Relaxed structures from a DFT study of Mo on Si's site at the Si core of the basal 30° Shockley partial in SiC (P63mc)

They can include metastable forms and reference structures, such as a clean host or a free molecule. Learned potentials proposed many of the starting structures, and made any amorphous part.

The defect in the dipole's cell (C448MoSi447, charge -1, net moment 1 μB), relaxed in r2SCAN:
896
Lattice="19.1785 -20.1684 -0.681 18.2296 20.1684 0.7312 0 0 12.3107" pbc="T T T"
C 20.7 -0.312 0.019
Si 11.868 0.265 0.049
Si 17.144 0.311 0.036
Si 20.815 -2.2 0.139
C 15.392 -0.33 0.091
C 17.274 -17.956 0.186
Si 20.835 -17.332 0.192
C 20.889 -15.442 0.246
C 20.895 -5.355 0.246
Si 19.104 -4.728 0.233
C 19.047 -2.834 0.163
C 24.412 -2.828 0.195
Si 15.49 -2.219 0.196
Si 26.192 -2.153 0.232
C 15.555 -15.432 0.282
Si 19.114 -14.809 0.256
C 19.142 -12.913 0.289
C 24.502 -12.928 0.314
Si 15.585 -12.287 0.324
Si 20.925 -12.29 0.291
C 15.594 -10.401 0.325
C 20.932 -10.399 0.303
Si 17.369 -9.771 0.302
Si 22.714 -9.764 0.324
C 17.362 -7.878 0.286
C 22.705 -7.864 0.32
Si 15.583 -7.26 0.3
Si 20.918 -7.244 0.286
C 15.561 -5.374 0.274
Si 13.781 -4.755 0.313
Si 24.464 -4.707 0.284
C 13.74 -2.862 0.278
Si 10.249 -2.318 0.338
C 13.808 -12.899 0.364
C 10.258 -10.388 0.429
C 26.288 -10.406 0.385
Si 12.037 -9.774 0.376
C 12.033 -7.89 0.357
Si 10.253 -7.286 0.418
Si 26.284 -7.213 0.395
C 10.249 -5.413 0.422
C 26.277 -5.307 0.364
Si 28.07 -9.77 0.451
C 28.066 -7.86 0.477
Si 8.478 -4.785 0.496
Si 29.894 -4.707 0.548
C 8.486 -2.906 0.535
C 31.674 -5.356 0.594
C 29.94 -2.823 0.608
Si 4.997 -2.222 0.649
Si 8.666 0.247 0.592
C 3.22 -2.845 0.664
Si 31.742 -2.177 0.686
C 5.074 -0.328 0.747
C 31.87 -0.283 0.834
Si 3.325 0.312 0.775
Si 35.421 0.322 0.833
Si 30.093 0.38 0.896
C 3.426 2.202 0.871
Si 7.05 2.787 0.937
C 8.847 2.114 0.989
C 30.238 2.277 1.021
Si 33.739 2.845 0.956
C 7.09 4.684 0.995
Si 5.303 5.338 0.963
Si 7.112 7.86 1.04
Si 28.486 2.936 1.139
Si 10.698 5.296 1.123
Si 32.018 5.377 1.068
C 10.69 7.21 1.124
C 28.501 4.829 1.177
Si 26.721 5.415 1.246
C 26.711 7.299 1.235
Si 12.473 7.852 1.207
Si 28.491 7.903 1.176
C 12.465 9.751 1.216
Si 24.927 10.398 1.229
C 24.928 12.281 1.224
Si 12.473 12.921 1.247
C 24.99 2.249 1.319
C 12.497 4.683 1.26
C 23.179 4.754 1.327
Si 16.078 5.349 1.33
Si 21.405 5.371 1.347
C 16.052 7.245 1.285
C 21.383 7.265 1.312
Si 17.828 7.876 1.306
Si 23.154 7.897 1.288
C 17.818 9.765 1.293
C 23.149 9.778 1.268
Si 14.249 10.389 1.262
Si 19.597 10.399 1.293
C 14.254 12.289 1.281
C 19.603 12.292 1.299
Si 17.827 12.915 1.307
Si 23.158 12.908 1.27
C 17.852 14.805 1.337
C 23.174 14.792 1.3
Si 16.079 15.44 1.336
Si 21.409 15.431 1.336
C 14.339 2.189 1.426
C 19.702 2.216 1.435
Si 12.524 2.786 1.356
Si 17.918 2.836 1.432
Si 23.223 2.861 1.379
C 17.864 4.726 1.362
C 16.132 17.334 1.395
Si 17.921 17.965 1.413
Si 19.804 0.319 1.544
Si 25.065 0.33 1.473
C 18.005 19.86 1.491
C 18.054 -0.322 1.581
C 23.314 -0.298 1.554
Si 14.451 0.298 1.604
C 19.934 -17.959 1.716
Si 18.168 -17.328 1.734
C 16.391 -2.846 1.735
C 21.721 -2.826 1.703
Si 18.148 -2.21 1.691
Si 23.494 -2.181 1.698
C 12.661 -0.352 1.696
C 18.218 -15.438 1.79
Si 16.447 -14.804 1.82
Si 21.793 -14.815 1.795
C 21.82 -12.916 1.827
Si 18.252 -12.289 1.833
C 18.261 -10.401 1.84
Si 20.039 -9.767 1.839
C 14.695 -7.878 1.848
C 20.03 -7.872 1.827
Si 18.248 -7.252 1.818
C 18.224 -5.365 1.783
C 23.576 -5.344 1.827
Si 16.441 -4.739 1.795
Si 21.779 -4.718 1.78
C 27.196 -2.741 1.836
Si 12.827 -2.234 1.809
C 16.473 -12.91 1.853
Si 12.926 -12.273 1.915
Si 23.606 -12.294 1.85
C 12.93 -10.394 1.907
C 23.61 -10.398 1.87
Si 14.703 -9.77 1.867
Si 25.393 -9.761 1.915
C 25.386 -7.852 1.923
Si 12.913 -7.266 1.884
Si 23.596 -7.234 1.865
C 12.893 -5.378 1.869
Si 11.113 -4.758 1.945
Si 27.185 -4.66 1.914
Si 9.365 -9.775 1.976
C 9.362 -7.897 1.963
Si 7.589 -7.277 2.023
Si 28.963 -7.227 2.035
C 7.597 -5.4 2.045
C 11.066 -2.832 1.952
C 28.971 -5.328 2.053
Si 5.838 -4.75 2.105
Si 7.664 -2.259 2.117
Si 29.036 -2.154 2.133
Si 32.579 -4.719 2.155
C 5.876 -2.856 2.162
C 32.632 -2.823 2.22
Si 2.347 -2.209 2.213
C 7.827 -0.368 2.195
Si 27.596 0.542 2.227
Si 34.428 -2.198 2.261
C 2.421 -0.314 2.291
Si 0.668 0.319 2.312
Si 6.026 0.287 2.276
C 29.244 -0.296 2.437
C 34.522 -0.304 2.36
Si 32.755 0.333 2.388
C 6.126 2.174 2.443
Si 4.344 2.82 2.427
C 32.855 2.223 2.494
C 4.395 4.713 2.486
Si 9.781 2.727 2.62
Si 31.103 2.874 2.558
C 9.791 4.645 2.626
C 31.134 4.763 2.618
Si 8.001 5.309 2.559
C 8.008 7.22 2.585
C 27.613 2.354 2.704
Si 29.373 5.421 2.696
C 29.381 7.303 2.709
Si 9.793 7.849 2.653
C 9.787 9.753 2.68
Si 11.569 10.391 2.746
Si 25.855 2.91 2.825
C 25.827 4.79 2.801
Si 13.396 5.329 2.801
Si 24.057 5.394 2.848
C 13.375 7.23 2.761
C 24.043 7.282 2.823
Si 15.155 7.866 2.812
Si 20.494 7.884 2.848
Si 25.82 7.901 2.779
C 15.144 9.758 2.807
C 20.486 9.771 2.831
C 25.815 9.778 2.76
Si 16.926 10.394 2.829
Si 22.262 10.402 2.811
C 11.569 12.297 2.771
C 16.932 12.291 2.842
C 22.267 12.291 2.812
Si 15.152 12.916 2.829
Si 20.495 12.915 2.839
C 11.606 2.135 2.898
C 22.35 2.23 2.94
C 15.19 4.713 2.87
C 20.525 4.737 2.898
Si 18.746 5.36 2.894
C 18.72 7.255 2.852
C 15.178 14.808 2.859
C 20.516 14.801 2.869
Si 18.748 15.436 2.885
C 18.796 17.33 2.942
C 26.046 -0.251 3.023
C 17.035 2.206 2.98
Si 15.239 2.824 2.954
Si 20.576 2.847 2.96
C 15.401 -0.334 3.135
C 20.685 -0.312 3.107
Si 17.148 0.31 3.094
Si 22.433 0.333 3.064
C 19.044 -2.835 3.245
Si 20.81 -2.198 3.221
C 17.275 -17.955 3.264
Si 20.838 -17.333 3.267
C 20.89 -15.442 3.323
Si 19.115 -14.808 3.333
C 15.562 -5.375 3.349
C 20.893 -5.355 3.326
Si 19.103 -4.728 3.312
C 13.741 -2.866 3.335
C 24.44 -2.793 3.27
Si 15.49 -2.222 3.261
Si 26.229 -2.111 3.292
Si 11.791 0.254 3.297
C 15.558 -15.43 3.36
C 13.812 -12.897 3.443
C 19.143 -12.913 3.366
C 24.5 -12.925 3.391
Si 15.587 -12.285 3.4
Si 20.926 -12.29 3.368
C 15.594 -10.4 3.4
C 20.932 -10.399 3.381
Si 17.37 -9.771 3.379
Si 22.714 -9.764 3.403
C 12.033 -7.89 3.434
C 17.362 -7.878 3.362
C 22.704 -7.866 3.399
Si 15.583 -7.26 3.377
Si 20.918 -7.244 3.365
C 26.277 -5.308 3.443
Si 13.782 -4.758 3.386
Si 24.475 -4.691 3.361
C 10.256 -10.386 3.507
C 26.287 -10.406 3.463
Si 12.037 -9.773 3.452
Si 28.07 -9.77 3.529
Si 10.252 -7.287 3.486
Si 26.283 -7.213 3.473
C 10.247 -5.415 3.493
C 28.065 -7.861 3.555
Si 8.476 -4.791 3.585
Si 29.89 -4.698 3.623
C 8.473 -2.917 3.646
Si 10.228 -2.317 3.598
C 31.671 -5.351 3.671
C 3.221 -2.844 3.735
C 29.932 -2.804 3.685
Si 4.999 -2.222 3.718
Si 31.741 -2.184 3.764
C 5.084 -0.327 3.79
Si 3.33 0.312 3.831
Si 8.593 0.262 3.841
C 31.848 -0.29 3.918
Si 35.423 0.323 3.906
C 3.43 2.202 3.945
Si 30.081 0.359 3.98
Si 7.036 2.802 4.022
Si 33.743 2.847 4.032
Si 5.3 5.343 4.042
C 8.812 2.138 4.086
C 30.207 2.247 4.098
C 7.082 4.694 4.075
Si 32.022 5.381 4.145
Si 7.111 7.859 4.118
C 10.217 -0.507 4.16
Si 28.468 2.918 4.218
C 28.487 4.8 4.245
Si 10.7 5.296 4.197
C 10.691 7.21 4.2
C 12.503 4.688 4.331
Si 26.715 5.41 4.319
C 26.711 7.294 4.312
Si 12.473 7.852 4.284
Si 28.489 7.907 4.251
C 12.465 9.751 4.294
C 23.15 9.777 4.345
Si 14.248 10.39 4.339
Si 24.927 10.399 4.306
C 24.929 12.282 4.3
Si 12.471 12.924 4.324
Si 23.159 12.908 4.346
C 24.994 2.26 4.397
Si 12.537 2.796 4.427
C 17.863 4.725 4.44
C 23.181 4.754 4.404
Si 16.076 5.348 4.408
Si 21.406 5.372 4.424
C 16.051 7.245 4.363
C 21.384 7.265 4.389
Si 17.828 7.875 4.384
Si 23.156 7.895 4.364
C 17.818 9.765 4.371
Si 19.597 10.398 4.371
C 14.253 12.29 4.358
C 19.603 12.292 4.377
Si 17.827 12.915 4.385
C 17.853 14.804 4.415
C 23.174 14.792 4.373
Si 16.08 15.439 4.412
Si 21.41 15.431 4.411
Si 25.112 0.366 4.51
C 14.355 2.191 4.498
C 19.699 2.215 4.515
Si 17.914 2.835 4.511
Si 23.224 2.863 4.454
C 16.134 17.334 4.471
Si 17.922 17.965 4.49
C 23.355 -0.289 4.604
Si 19.791 0.319 4.625
C 18.006 19.86 4.569
C 18.034 -0.32 4.663
Si 14.535 0.297 4.666
C 19.938 -17.96 4.793
Si 18.171 -17.328 4.81
C 16.379 -2.842 4.815
C 21.729 -2.821 4.778
Si 18.14 -2.209 4.77
Si 23.503 -2.172 4.77
C 12.845 -0.367 4.753
C 18.22 -15.438 4.867
Si 16.45 -14.803 4.897
Si 21.79 -14.811 4.873
C 16.474 -12.909 4.931
C 21.818 -12.914 4.905
Si 18.253 -12.289 4.911
Si 23.606 -12.294 4.929
C 18.26 -10.4 4.918
C 23.61 -10.398 4.948
Si 14.708 -9.776 4.944
Si 20.039 -9.767 4.917
C 14.705 -7.892 4.926
C 20.029 -7.872 4.905
Si 18.246 -7.252 4.896
Si 23.597 -7.23 4.941
C 12.927 -5.417 4.946
C 18.22 -5.364 4.862
C 23.58 -5.337 4.9
Si 16.435 -4.737 4.874
Si 21.782 -4.715 4.857
C 27.194 -2.734 4.908
Si 12.872 -2.261 4.883
Si 12.926 -12.272 4.99
C 12.929 -10.393 4.984
Si 25.393 -9.761 4.993
C 9.364 -7.889 5.041
C 25.386 -7.851 5.001
Si 12.93 -7.285 4.962
Si 11.153 -4.838 5.019
Si 27.185 -4.657 4.987
C 11.166 -3.008 5.021
Si 9.366 -9.77 5.053
Si 7.588 -7.278 5.102
Si 28.963 -7.226 5.111
C 7.589 -5.405 5.126
C 28.971 -5.325 5.128
Si 5.828 -4.756 5.183
Si 32.581 -4.721 5.231
C 5.843 -2.87 5.242
Si 7.601 -2.252 5.199
Si 29.02 -2.144 5.214
C 32.637 -2.827 5.293
Si 2.355 -2.209 5.29
Si 34.432 -2.199 5.335
C 7.614 -0.358 5.295
C 2.442 -0.314 5.366
C 34.528 -0.305 5.429
Si 0.678 0.318 5.387
Si 5.929 0.303 5.367
C 29.158 -0.259 5.504
Si 32.77 0.333 5.452
C 6.102 2.188 5.524
Si 4.334 2.831 5.508
C 32.852 2.224 5.564
Si 31.097 2.867 5.629
C 4.389 4.72 5.564
Si 8.003 5.31 5.636
Si 9.8 2.74 5.688
C 9.797 4.652 5.703
C 31.131 4.757 5.687
C 8.008 7.22 5.663
Si 9.793 7.848 5.731
C 27.59 2.37 5.779
Si 29.373 5.419 5.759
C 13.374 7.228 5.84
C 29.38 7.299 5.778
C 9.787 9.752 5.757
C 25.816 9.78 5.837
Si 11.569 10.392 5.823
C 11.569 12.298 5.848
C 10.243 -0.515 5.901
Si 25.837 2.925 5.904
C 25.823 4.797 5.882
Si 13.393 5.325 5.882
Si 24.053 5.398 5.926
C 18.721 7.255 5.929
C 24.043 7.284 5.901
Si 15.154 7.865 5.89
Si 20.495 7.883 5.926
Si 25.82 7.902 5.855
C 15.143 9.758 5.884
C 20.486 9.77 5.908
Si 16.925 10.394 5.907
Si 22.263 10.402 5.888
C 16.932 12.29 5.919
C 22.269 12.292 5.889
Si 15.152 12.916 5.906
Si 20.496 12.915 5.916
C 15.179 14.806 5.936
C 20.519 14.802 5.946
C 11.637 2.154 5.957
C 22.357 2.23 6.016
Si 15.235 2.823 6.034
Si 20.578 2.846 6.036
C 15.188 4.712 5.951
C 20.528 4.736 5.975
Si 18.747 5.36 5.971
Si 18.75 15.437 5.963
C 18.8 17.331 6.018
C 25.944 -0.286 6.066
Si 22.456 0.335 6.127
Si 27.588 0.552 6.144
C 17.032 2.206 6.062
C 15.391 -0.33 6.246
C 20.702 -0.311 6.176
Si 11.867 0.265 6.204
Si 17.141 0.311 6.192
C 17.275 -17.955 6.338
Si 20.836 -17.332 6.347
C 19.048 -2.833 6.319
C 24.429 -2.801 6.35
Si 20.816 -2.198 6.296
C 15.558 -15.43 6.434
C 20.889 -15.442 6.402
Si 19.115 -14.808 6.412
C 19.143 -12.912 6.445
Si 20.926 -12.289 6.446
C 17.362 -7.878 6.442
Si 20.918 -7.243 6.442
C 15.561 -5.374 6.429
C 20.895 -5.354 6.402
Si 19.104 -4.728 6.388
Si 24.472 -4.695 6.439
C 13.739 -2.862 6.433
Si 15.489 -2.219 6.352
Si 26.208 -2.136 6.364
C 13.81 -12.899 6.517
C 24.502 -12.928 6.469
Si 15.587 -12.286 6.478
C 15.594 -10.401 6.48
C 20.933 -10.398 6.459
C 26.288 -10.406 6.541
Si 12.037 -9.773 6.531
Si 17.37 -9.771 6.458
Si 22.714 -9.762 6.48
C 12.033 -7.89 6.512
C 22.705 -7.862 6.476
Si 15.582 -7.26 6.455
Si 26.284 -7.211 6.55
C 26.279 -5.301 6.519
Si 13.781 -4.755 6.469
Si 10.249 -2.318 6.493
C 10.257 -10.387 6.582
Si 28.07 -9.769 6.606
C 28.065 -7.86 6.631
Si 10.252 -7.285 6.574
C 10.248 -5.413 6.578
C 31.673 -5.352 6.748
Si 8.478 -4.785 6.651
Si 29.893 -4.699 6.694
C 8.485 -2.906 6.691
C 29.941 -2.803 6.749
Si 8.666 0.247 6.747
C 3.22 -2.845 6.819
Si 4.997 -2.222 6.804
Si 31.755 -2.19 6.835
C 5.074 -0.328 6.902
Si 3.326 0.312 6.93
C 31.888 -0.295 6.976
Si 30.147 0.347 7.044
Si 35.428 0.323 6.979
C 3.427 2.202 7.026
C 8.847 2.114 7.145
Si 7.05 2.787 7.093
Si 33.743 2.849 7.105
Si 5.303 5.338 7.119
C 30.209 2.247 7.171
C 7.09 4.684 7.151
Si 32.021 5.378 7.219
Si 7.112 7.86 7.196
Si 28.483 2.971 7.291
C 28.495 4.83 7.317
Si 10.698 5.296 7.278
C 10.69 7.21 7.28
Si 28.49 7.907 7.326
C 12.497 4.683 7.415
Si 26.713 5.418 7.399
C 16.052 7.245 7.44
C 26.71 7.298 7.389
Si 12.473 7.852 7.362
Si 23.156 7.895 7.442
C 12.465 9.752 7.371
C 17.818 9.765 7.448
C 23.15 9.776 7.423
Si 14.249 10.39 7.417
Si 19.597 10.398 7.448
Si 24.927 10.398 7.384
C 14.253 12.29 7.436
C 24.928 12.281 7.379
Si 12.472 12.923 7.401
Si 23.158 12.908 7.425
C 24.997 2.252 7.479
Si 12.524 2.786 7.511
Si 23.224 2.863 7.535
C 17.864 4.726 7.517
C 23.183 4.753 7.483
Si 16.078 5.349 7.485
Si 21.406 5.371 7.502
C 21.384 7.265 7.467
Si 17.829 7.876 7.461
C 19.604 12.292 7.455
Si 17.828 12.915 7.462
C 17.853 14.804 7.492
C 23.174 14.792 7.456
Si 16.081 15.439 7.489
Si 21.409 15.431 7.491
C 16.135 17.333 7.547
Si 25.075 0.352 7.611
C 14.339 2.19 7.581
C 19.702 2.216 7.59
Si 17.917 2.837 7.587
Si 17.923 17.964 7.566
C 18.009 19.859 7.642
C 18.053 -0.321 7.735
C 23.34 -0.297 7.696
Si 19.803 0.32 7.698
Si 18.148 -2.209 7.846
Si 14.45 0.298 7.759
C 19.934 -17.959 7.871
Si 18.169 -17.328 7.888
C 18.218 -15.438 7.945
C 18.224 -5.364 7.939
Si 21.781 -4.716 7.936
C 16.391 -2.846 7.891
C 21.728 -2.822 7.857
Si 23.502 -2.18 7.856
C 12.661 -0.352 7.852
Si 16.448 -14.804 7.975
Si 21.793 -14.815 7.951
C 16.474 -12.91 8.008
C 21.82 -12.916 7.983
Si 18.253 -12.289 7.988
Si 23.607 -12.294 8.006
C 18.261 -10.401 7.995
C 23.61 -10.398 8.025
Si 14.704 -9.769 8.022
Si 20.039 -9.767 7.994
C 14.695 -7.878 8.003
C 20.03 -7.872 7.982
Si 12.913 -7.266 8.04
Si 18.248 -7.252 7.974
Si 23.597 -7.23 8.02
C 12.893 -5.378 8.024
C 23.58 -5.336 7.98
Si 16.44 -4.738 7.95
C 27.208 -2.722 7.984
Si 12.827 -2.234 7.965
Si 12.928 -12.27 8.067
C 12.93 -10.392 8.061
Si 9.365 -9.775 8.131
Si 25.394 -9.76 8.07
C 9.362 -7.897 8.118
C 25.387 -7.85 8.078
Si 11.113 -4.758 8.1
Si 27.191 -4.653 8.065
C 11.066 -2.832 8.107
Si 7.589 -7.277 8.178
Si 28.964 -7.227 8.187
C 7.597 -5.4 8.201
C 28.975 -5.326 8.201
Si 5.838 -4.75 8.26
Si 32.582 -4.723 8.309
C 5.875 -2.856 8.318
Si 7.664 -2.26 8.272
Si 29.058 -2.162 8.291
C 32.64 -2.828 8.371
Si 2.347 -2.209 8.369
Si 34.436 -2.2 8.412
C 7.826 -0.368 8.351
C 2.421 -0.314 8.446
Si 6.025 0.287 8.431
C 34.541 -0.305 8.504
Si 0.668 0.319 8.466
Si 32.788 0.333 8.531
Si 27.648 0.549 8.513
C 29.293 -0.296 8.585
C 6.126 2.174 8.599
C 32.856 2.224 8.637
Si 4.344 2.819 8.583
C 4.395 4.712 8.641
Si 31.102 2.867 8.71
Si 8.001 5.309 8.714
C 8.008 7.22 8.74
Si 9.781 2.727 8.776
C 9.791 4.645 8.781
C 31.133 4.758 8.762
Si 29.379 5.431 8.842
Si 9.793 7.849 8.808
C 9.787 9.753 8.835
C 27.627 2.373 8.853
C 13.375 7.23 8.916
C 29.382 7.307 8.855
Si 25.82 7.902 8.935
C 25.816 9.778 8.915
Si 11.57 10.392 8.9
C 11.57 12.297 8.926
Si 25.854 2.913 8.991
C 15.19 4.713 9.025
C 25.83 4.79 8.959
Si 13.396 5.329 8.956
Si 18.746 5.36 9.048
Si 24.057 5.394 9.006
C 18.721 7.255 9.007
C 24.044 7.282 8.979
Si 15.155 7.865 8.967
Si 20.494 7.884 9.003
C 15.144 9.758 8.962
C 20.486 9.771 8.986
Si 16.926 10.394 8.984
Si 22.263 10.402 8.966
C 16.933 12.29 8.997
C 22.267 12.291 8.967
Si 15.153 12.915 8.984
Si 20.495 12.915 8.994
C 15.18 14.806 9.014
C 20.516 14.802 9.024
Si 18.748 15.436 9.041
C 11.606 2.135 9.053
C 17.035 2.206 9.135
C 22.351 2.23 9.092
Si 15.239 2.824 9.109
Si 20.575 2.847 9.114
C 20.525 4.736 9.053
C 18.795 17.33 9.097
C 26.062 -0.248 9.166
Si 17.148 0.31 9.249
Si 22.44 0.335 9.214
C 15.401 -0.334 9.29
C 20.691 -0.311 9.253
C 17.275 -17.956 9.417
Si 20.837 -17.333 9.423
C 19.046 -2.834 9.399
C 24.448 -2.787 9.427
Si 15.49 -2.222 9.417
Si 20.813 -2.198 9.375
C 15.556 -15.431 9.512
C 20.889 -15.442 9.479
Si 19.114 -14.809 9.489
C 19.142 -12.913 9.522
C 24.5 -12.925 9.546
Si 20.926 -12.29 9.523
C 20.932 -10.399 9.536
Si 17.37 -9.771 9.535
C 17.362 -7.878 9.518
Si 15.583 -7.26 9.533
Si 20.918 -7.244 9.52
C 15.562 -5.375 9.504
C 20.893 -5.355 9.48
Si 13.782 -4.758 9.541
Si 19.103 -4.728 9.467
Si 24.479 -4.688 9.517
C 13.741 -2.866 9.49
Si 26.242 -2.115 9.457
Si 11.791 0.254 9.452
C 13.809 -12.898 9.595
Si 15.586 -12.286 9.555
C 15.594 -10.401 9.555
C 26.288 -10.406 9.618
Si 12.037 -9.773 9.608
Si 22.713 -9.764 9.557
C 12.033 -7.89 9.59
C 22.704 -7.866 9.552
Si 10.253 -7.287 9.642
Si 26.285 -7.211 9.627
C 10.247 -5.415 9.648
C 26.282 -5.301 9.596
C 10.258 -10.387 9.661
Si 28.071 -9.769 9.684
C 28.067 -7.859 9.709
Si 8.476 -4.791 9.74
C 31.677 -5.358 9.826
Si 29.897 -4.713 9.772
C 8.473 -2.917 9.801
C 29.95 -2.83 9.824
Si 10.228 -2.317 9.754
C 3.22 -2.844 9.891
Si 4.999 -2.222 9.874
Si 31.759 -2.187 9.915
C 5.083 -0.327 9.946
C 31.915 -0.295 10.049
Si 3.329 0.312 9.987
Si 8.593 0.262 9.996
Si 30.169 0.343 10.107
Si 35.425 0.322 10.064
C 3.429 2.202 10.101
C 8.812 2.138 10.241
Si 7.036 2.802 10.178
Si 33.744 2.847 10.186
C 7.082 4.694 10.23
Si 5.3 5.343 10.197
C 10.217 -0.507 10.316
C 30.22 2.245 10.251
Si 32.02 5.379 10.298
Si 7.111 7.86 10.273
Si 28.488 2.958 10.362
C 28.501 4.831 10.387
Si 10.7 5.296 10.352
C 10.691 7.21 10.356
Si 12.473 7.852 10.439
Si 28.49 7.906 10.407
C 12.465 9.751 10.449
C 12.503 4.688 10.486
Si 26.717 5.416 10.478
C 16.052 7.244 10.518
C 21.383 7.266 10.545
C 26.711 7.299 10.466
Si 17.828 7.875 10.539
Si 23.154 7.897 10.519
C 17.818 9.765 10.526
C 23.149 9.778 10.499
Si 14.249 10.389 10.495
Si 19.597 10.398 10.526
Si 24.927 10.399 10.461
C 14.255 12.288 10.514
C 19.603 12.292 10.533
C 24.929 12.282 10.456
Si 12.474 12.92 10.48
Si 17.827 12.915 10.541
Si 23.159 12.908 10.501
C 23.174 14.792 10.528
C 24.99 2.261 10.552
Si 12.537 2.796 10.583
Si 23.222 2.863 10.61
C 17.863 4.725 10.595
C 23.18 4.755 10.56
Si 16.076 5.348 10.563
Si 21.405 5.372 10.579
C 17.853 14.805 10.571
Si 16.08 15.439 10.569
Si 21.409 15.431 10.566
C 16.133 17.334 10.628
Si 17.922 17.964 10.647
Si 25.116 0.36 10.687
C 14.356 2.191 10.653
C 19.7 2.215 10.668
Si 17.915 2.834 10.665
C 18.007 19.859 10.725
C 18.037 -0.32 10.816
C 23.346 -0.287 10.75
Si 14.536 0.297 10.821
Si 19.795 0.318 10.777
C 19.936 -17.96 10.949
C 21.729 -2.821 10.93
Si 18.141 -2.209 10.924
Si 23.507 -2.172 10.93
C 12.846 -0.366 10.908
Si 18.168 -17.33 10.967
C 18.218 -15.439 11.023
Si 21.79 -14.811 11.029
C 18.221 -5.364 11.017
Si 16.436 -4.737 11.029
Si 21.783 -4.716 11.011
C 16.38 -2.842 10.969
Si 12.873 -2.261 11.038
Si 16.446 -14.805 11.054
C 16.472 -12.91 11.086
C 21.818 -12.914 11.061
Si 12.925 -12.274 11.146
Si 18.252 -12.289 11.066
Si 23.606 -12.294 11.084
C 12.93 -10.393 11.139
C 18.26 -10.401 11.073
C 23.61 -10.398 11.103
Si 14.708 -9.776 11.1
Si 20.038 -9.768 11.072
Si 25.394 -9.761 11.148
C 14.706 -7.892 11.081
C 20.029 -7.872 11.06
Si 12.93 -7.286 11.117
Si 18.246 -7.252 11.051
Si 23.596 -7.233 11.093
C 12.927 -5.418 11.101
C 23.579 -5.343 11.05
Si 27.189 -4.657 11.146
C 27.204 -2.729 11.074
Si 9.367 -9.771 11.21
C 9.365 -7.89 11.197
C 25.387 -7.851 11.155
Si 11.153 -4.838 11.174
C 11.166 -3.008 11.177
Si 7.588 -7.279 11.257
Si 28.964 -7.227 11.267
C 7.589 -5.405 11.281
C 28.975 -5.327 11.283
Si 5.828 -4.756 11.338
Si 32.58 -4.722 11.39
C 5.843 -2.87 11.397
Si 7.601 -2.252 11.354
Si 2.354 -2.209 11.446
Si 29.063 -2.183 11.357
C 32.634 -2.826 11.454
Si 34.431 -2.198 11.494
C 7.614 -0.358 11.451
C 2.44 -0.313 11.523
Si 0.676 0.318 11.545
Si 5.928 0.303 11.523
C 29.375 -0.367 11.591
C 34.532 -0.305 11.591
Si 32.773 0.331 11.622
C 6.101 2.188 11.679
C 32.858 2.223 11.718
Si 4.333 2.831 11.663
C 4.389 4.72 11.719
Si 9.8 2.74 11.843
Si 31.107 2.873 11.792
C 31.133 4.762 11.84
Si 8.003 5.31 11.791
C 8.008 7.22 11.818
C 27.601 2.516 11.917
C 9.797 4.652 11.858
Si 29.373 5.419 11.927
C 29.38 7.301 11.936
Si 9.793 7.848 11.886
C 9.787 9.752 11.912
C 25.814 4.816 12.038
Si 13.393 5.325 12.037
C 13.374 7.228 11.995
Si 15.154 7.864 12.045
Si 25.82 7.902 12.013
C 15.144 9.757 12.04
C 25.817 9.78 11.993
Si 11.57 10.391 11.978
Si 22.263 10.402 12.044
C 11.57 12.296 12.004
C 22.268 12.292 12.044
C 10.243 -0.515 12.056
Mo 27.649 0.512 12.098
C 11.637 2.154 12.113
Si 25.831 2.944 12.057
C 15.189 4.712 12.106
C 20.526 4.736 12.13
Si 18.747 5.36 12.126
Si 24.049 5.406 12.083
C 18.721 7.255 12.085
C 24.039 7.291 12.057
Si 20.495 7.884 12.081
C 20.486 9.771 12.064
Si 16.925 10.394 12.062
C 16.932 12.29 12.075
Si 15.152 12.915 12.062
Si 20.496 12.915 12.072
C 15.178 14.807 12.092
C 20.518 14.803 12.102
Si 18.749 15.437 12.119
C 17.033 2.206 12.217
C 22.354 2.23 12.171
Si 15.235 2.822 12.189
Si 20.578 2.846 12.192
C 18.799 17.331 12.175
C 25.823 -0.357 12.264
Si 22.454 0.333 12.285
